[hybrid DFT (HSE06)] Ba6SiGeO2 (P4/mmm): elastic constant C44 = 27.59 GPa, Poisson's ratio (Hill average) = 0.222, longitudinal speed of sound in a polycrystal = 3.938 km/s, transverse speed of sound in a polycrystal = 2.354 km/s, elastic Debye temperature = 247.2 K
[r²SCAN+D3(BJ)] Ge3SSe3Te2 (P3m1, trigonal): volume = 24.0 Å³ per atom
[DFT (LDA)] beta-oxygen (O) (remark: doubtful: the pseudopotential, basis or grid may have caused an error): calculated band gap = 0.54 eV
[DFT (LDA)] CoCu3 (P4/nmm): density of states within about 0.2 eV of the Fermi level = 0.609 states/eV per atom, spin polarisation near the Fermi level = -38.85 %, shear modulus (Hill average) = 76.27 GPa, Young's modulus (Hill average) = 203.1 GPa, elastic constant C11 = 332.9 GPa, elastic constant C12 = 90.25 GPa